Calculated properties

With HSE06 (partly with r2SCAN force constants) + T-matrix and Boltzmann transport, we obtain for a substitutional H impurity at the O site in wurtzite BeO (defect charge +1, concentration 1e20 cm⁻³, carrier-phonon scattering not included) (remark: the same calculation in r2SCAN missed its lab check on dopants that give free carriers; the defect's scattering is probably a little low) a lattice thermal conductivity at 300 K (perpendicular to c) of 204 W/(m K) and a lattice thermal conductivity at 300 K (along c) of 204 W/(m K).
Calculations on the reaction Si-O + HBr → Si-Br + H-O of one molecule with one Si-O bond in amorphous SiO<sub>2</sub> network (in the final state of the reaction at Si in 4-fold O coordination, cleaving a typical 1.6 Å bond to O that linked 2 Si at an angle of 165°) with r2SCAN+rVV10 (remark: a learned potential made the glass; the attacked bond doesn't fully break) yield a distance from the attacked Si to the leaving O of 1.86 Å, a distance from the attacked Si to the molecule's Br of 2.42 Å, a distance from the molecule's Br to the transferred H of 3.85 Å and a distance from the leaving O to the transferred H of 0.99 Å.
With B2GP-PLYP-D3(BJ)//ωB97X-D3(BJ), we obtain for gaseous YCl2(NEtMe) (name: dichloro(ethylmethylamido)yttrium) (remark: not checked against measurements) a vertical ionization energy of 8.49 eV, an adiabatic ionization energy (the cation is rearranged) of 7.72 eV, a vertical electron affinity of 0.86 eV, an adiabatic electron affinity of 1.00 eV and an anion vertical detachment energy of 1.19 eV.
Calculations on N_O in amorphous In-Ga oxide (In:Ga = 3:1) (for E<sub>F</sub> at the conduction band minimum and ½N<sub>2</sub> and ½O<sub>2</sub> reservoirs, at the oxygen site formerly bound to gallium at 1.89 and 1.98 Å and indium at 2.15 and 2.45 Å) with r2SCAN meta-GGA (remark: a learned potential made the glass; not checked against measurements, and a related check on crystals missed; a single hole may be bound too weakly; one site in one model) yield a formation energy (charge 0) of 4.69 eV.
Calculations on NiB [Cmcm] with LAK (remark: not checked against measurements) yield a product ρλ of resistivity and mean free path (constant mean free path, along a) of 14.3 ×10⁻¹⁶ Ω m², a product ρλ of resistivity and mean free path (constant mean free path, along b) of 11.1 ×10⁻¹⁶ Ω m², a product ρλ of resistivity and mean free path (constant mean free path, along c) of 8.78 ×10⁻¹⁶ Ω m² and a product ρλ of resistivity and mean free path (constant mean free path, averaged over directions) of 10.9 ×10⁻¹⁶ Ω m².
With harmonic transition-state theory on RPBE//rev-vdW-DF2, we obtain for COH* → CO* + H* on Co(0001) a log10 of the forward rate constant in s⁻¹ (200 °C) of 2.7, a log10 of the forward rate constant in s⁻¹ (300 °C) of 4.5, a log10 of the forward rate constant in s⁻¹ (400 °C) of 5.7 and a log10 of the backward rate constant in s⁻¹ (300 °C, per site at unit coverages) of -4.3.
With r2SCAN+rVV10 on rev-vdW-DF2 geometries, we obtain for an ordered monolayer of the silanetriol C2H8O3Si (O-H* + R-Si(OH)3 → O-Si(OH)2R* + H2O, R = ethyl) on (0001)-oriented α-Al<sub>2</sub>O<sub>3</sub> with a hydroxylated surface (15.3 bridging OH sites/nm²) (remark: not checked against measurements; the silanes aren't cross-linked; a small difference, which magnifies errors) a reaction energy per added molecule (on going from 3.41 to 5.11 per nm², negative if favourable) of 0.9 eV.
Calculations on cubic rocksalt (B1) GaN with zinc and niobium substituting 4.17% and 2.08% of the cations, respectively (fully relaxed, single Ga<sub>45</sub>Zn<sub>2</sub>NbN<sub>48</sub> SQS) with HSE06 on r2SCAN+rVV10 geometries (remark: not checked against measurements) yield a highest filled level relative to the wurtzite phase's (aligned at the anions) of 0.15 eV and a lowest empty level relative to the wurtzite phase's (aligned at the anions) of -1.15 eV.
With ωB97M-V//ωB97X-D3(BJ), we obtain for the gas-phase dissociative ionization e⁻ + CuCp(CO) → CuCp⁺ + CO + 2 e⁻ (remark: not checked against measurements) a thermochemical threshold energy at 0 K of 9.28 eV.
Calculations on the gas-phase dissociative ionization e⁻ + MoO(NH2) → Mo(NH2)⁺ + O + 2 e⁻ with PBE0-D3(BJ)//ωB97X-D3(BJ) (remark: not checked against measurements) yield a thermochemical threshold energy at 0 K of 13.08 eV.
Calculations on the reaction Hf-O + NH3 → Hf-NH2 + H-O of one molecule with one Hf-O bond in amorphous HfSiO<sub>4</sub> network (breaking one 1.97 Å bond picked so that both TS and product lie low in energy, where the target Hf has 6 bonds to O and the outgoing O has 2 to Hf meeting at 107°) with r2SCAN+rVV10 (remark: barely checked against measurements; a learned potential made the glass; other bonds change too; probably about 0.2 eV too low, to judge by coupled cluster on molecules; the search is unsure in glasses with a metal; the attacked bond doesn't fully break) yield a transition-state energy (relative to the free gas and the empty glass) of 0.01 eV.
Calculations on Ga on Si's site next to interstitial C in diamond cubic Si [Fd-3m] (charge 0, spin 1/2, about C2v symmetry, nucleus: Si with 4 Si at 2.35 to 2.36 Å, 8.95 Å from the atom with the most spin, mean of 4 alike) with HSE06 hybrid DFT yield a net spin on the atom (in its Voronoi cell) of 0.003 electrons.
With harmonic transition-state theory on r2SCAN+rVV10//rev-vdW-DF2, we obtain for the reaction Al(Me-amd)(CH3)* → Al(Me-amd)* + CH3* on Ru(10-11) (Me-amd: N,N'-dimethylacetamidinate) (remark: the same calculation in rev-vdW-DF2 missed its lab check on barriers) a log10 of the forward rate constant in s⁻¹ (200 °C) of 6.2, a log10 of the forward rate constant in s⁻¹ (300 °C) of 7.1, a log10 of the forward rate constant in s⁻¹ (400 °C) of 7.7 and a log10 of the backward rate constant in s⁻¹ (300 °C, per site at unit coverages) of 4.0.
With r2SCAN+rVV10, we obtain for the band of the rock of CH3 bonded to N (the 2nd highest in wavenumber of 3 such; one mode per cell) at the reacting site after the step Ge-H* + SiMe3(NMe2) → Ge-NMe2* + SiHMe3 on H/Ge(100)-(2×1) at 1 ML coverage (one H on each dimerized Ge) (lateral cell size 1.3 nm²) (remark: the product may have lower forms) a harmonic wavenumber of 1149 cm-1 and a harmonic wavenumber with D in place of H of 924 cm-1.
Calculations on self-diffusion of copper along the Σ5 (210)[001] symmetric tilt boundary in fcc copper with DFT (PBEsol) (remark: the same calculation in r2SCAN missed its lab check) yield a formation energy of the Cu vacancy of 0.45 eV and a formation energy of the Cu self-interstitial of 0.31 eV.
Calculations on an In atom (bonded to 5 O at 2.07 to 2.31 Å) in amorphous InGaZnO<sub>4</sub> quenched at 270 K/ps (quenched, defect-free, sample ID 8) with r2SCAN with semicore states (remark: such values missed their lab check, which had only other elements; a learned potential made the glass) yield a quadrupole coupling C_Q of ¹¹⁵In of 202 MHz.
With r2SCAN meta-GGA, we obtain for an extra Ru atom in amorphous HfSiO4 (charge +1, mean over cells' lowest sites) (remark: this method missed its lab check; a learned potential made the glass) a distance from Ru to its nearest atom of 2.07 Å.
With LAK, we obtain for Bi<sub>5</sub>TiLa<sub>3</sub> [P6<sub>3</sub>/mcm] (relaxed using the r2SCAN functional) (remark: without dispersion, so weakly bound layers or chains may lie too far apart) a ballistic conductance per area (across the (0001) plane) of 0.292 ×10¹⁵ S/m², a ballistic conductance per area (across the (10-10) plane) of 0.133 ×10¹⁵ S/m², a ballistic conductance per area (across the (11-20) plane) of 0.134 ×10¹⁵ S/m² and a ballistic conductance per area (across the (10-11) plane) of 0.261 ×10¹⁵ S/m².
Calculations on adsorbed Mo(CH<sub>2</sub>CHCHCH<sub>2</sub>)<sub>2</sub> on Mo(110) with rev-vdW-DF2 (remark: this method missed its lab check) yield a formation energy (against Mo(s), CH4(g) and H2(g)) of 4.94 eV.
With HSE06 hybrid DFT, we obtain for an interstitial B atom in zinc blende GaAs (each chemical potential set to the energy per atom of the pure element) (remark: a lower state may be missing; not checked against measurements) a formation energy with Fermi level in mid gap of 3.99 eV, a most stable charge with Fermi level in mid gap of 1 e, a formation energy with Fermi level at valence band top (charge +1) of 3.31 eV and a formation energy with Fermi level at valence band top (charge -1) of 5.48 eV.
With PBE0-D3(BJ)//ωB97X-D3(BJ), we obtain for the homogeneous gas reaction in which PtCl2(CO)2 oxidatively adds SiH4 to afford PtH(SiH3)Cl2(CO)2 (remark: the same calculation in ωB97M-V missed its lab check on transition metals' reaction enthalpies) a reaction enthalpy at 298 K of 29.3 kJ/mol.
With rev-vdW-DF2, we obtain for SiCl<sub>3</sub> adsorbed on the Si-terminated TaSi<sub>2</sub>(10-12) surface (remark: this method missed its lab check) a formation energy (against HCl(g), SiH4(g) and H2(g)) of -3.29 eV.
Calculations on the aqueous oxidation of the Si-Si bond of Si(OSiH3)2(SiH3)-SiH3 (a cluster model of silicon under its native oxide) by HO2⁻ (3 extra explicit H2O, [etchant] = 1 M, multistep oxidation pathway) with PBE0-D3(BJ)/SMD//B3LYP-D4 (remark: this method missed its lab check; no saddle was found, so a constrained structure stands in for it) yield a Gibbs energy of the first transition state relative to the separated reactants (Si-O forms, 25 °C) of 29.2 kJ/mol.
With ωB97X-D3(BJ), we obtain for gaseous CFBr2I (name: dibromofluoroiodomethane) a Hirshfeld charge on the C atom of 0.03 e, a Hirshfeld charge on the F atom of -0.07 e, a Hirshfeld charge on each Br atom of 0.00 e and a Hirshfeld charge on the I atom of 0.04 e.
With r2SCAN-D4//PBE0-D3(BJ), we obtain for the gas-phase reaction W(CH3)6 → W(CH2)(CH3)4 + CH4 (remark: the same calculation in ωB97M-V missed its lab check on main-group barriers) an activation enthalpy at 298 K (one step) of 132.4 kJ/mol.
Calculations on the SiH<sub>2</sub>N(CH<sub>3</sub>)<sub>2</sub>* → N(CH<sub>3</sub>)<sub>2</sub>* + SiH<sub>2</sub>* reaction on silicon-terminated IrSi(011) (axes b < a < c) with r2SCAN+rVV10//rev-vdW-DF2 (remark: the same calculation in rev-vdW-DF2 missed its lab check) yield an activation barrier from the adsorbed reactant of 0.61 eV.
Calculations on a substrate-free layer, 1.9 nm thick, parallel to the (111) plane of Ag [Fm-3m] (conduction along [10-1] at 300 K, 8 atomic planes thick) with RPBE on rescaled r2SCAN geometries (remark: not checked against measurements) yield a ballistic conductance per width (Fermi level shifted by -0.2 eV) of 20.9 G₀/nm, a ballistic conductance per width (Fermi level shifted by -0.1 eV) of 21.2 G₀/nm, a ballistic conductance per width (Fermi level shifted by +0.1 eV) of 21.8 G₀/nm and a ballistic conductance per width (Fermi level shifted by +0.2 eV) of 21.9 G₀/nm.
With scalar-relativistic PBE0, we obtain for an isolated system of one neutral chromium atom and one neutral mercury atom (lowest-energy electronic solution found, vs. two non-interacting atoms) (remark: not checked against measurements) an interaction energy (0.3 Å apart) of 10596.1 eV, an interaction energy (0.35 Å apart) of 7050.6 eV, an interaction energy (0.4 Å apart) of 4801.9 eV, an interaction energy (0.45 Å apart) of 3380.3 eV, an interaction energy (0.5 Å apart) of 2449.3 eV and an interaction energy (0.6 Å apart) of 1345.4 eV.
With ωB97M-V//ωB97X-D3(BJ), we obtain for gaseous W(NH2)3⁻ (anion of: triamidotungsten) a ground-state spin multiplicity of 3.
Calculations on vacancy-compensated Gd-doped Pca2₁ Hf<sub>0.5</sub>Zr<sub>0.5</sub>O<sub>2</sub>, Gd on 12.5% of cation sites and vacancies on 3.12% of O sites ((111) film, -2% biaxial strain, one Hf<sub>14</sub>Zr<sub>14</sub>Gd<sub>4</sub>O<sub>62</sub> SQS) with r2SCAN meta-GGA (remark: not checked against measurements) yield a lattice constant a of 5.236 Å, a lattice constant b of 5.073 Å and a lattice constant c of 5.137 Å.
With rev-vdW-DF2 on r2SCAN+rVV10 geometries, we obtain for the reaction Si-O + HF → Si-F + H-O of one molecule with one Si-O bond in CH<sub>2</sub>-bridged OSG (SiCOH) with CH<sub>2</sub> at 25% of the bridging sites (modeled as Si<sub>32</sub>C<sub>16</sub>O<sub>48</sub>H<sub>32</sub>) (averaged over 3 representative bonds) (remark: the same calculation in r2SCAN+rVV10 missed its lab check on reaction energies; the glass is a bond-switching model) a reaction energy (from the free gas and the empty glass, negative if favourable) of 0.42 eV.
Calculations on [Zn(C<sub>2</sub>H<sub>7</sub>O<sub>7</sub>P<sub>2</sub>)(H<sub>2</sub>O)<sub>4</sub>]+ in water (octahedral, singlet, ligand bound by 2 phosphoryl O, protonated at alcohol O and phosphoryl O ×3; ligand, in any protonation state: 1-hydroxyethane-1,1-diphosphonate) with ωB97M-V/SMD//B3LYP-D4 with no outer waters yield a HOMO energy of -10.231 eV, a LUMO energy (may be a diffuse state) of 0.350 eV, a continuum solvation energy of -371.8 kJ/mol and a dipole moment (about the center of mass) of 15.19 D.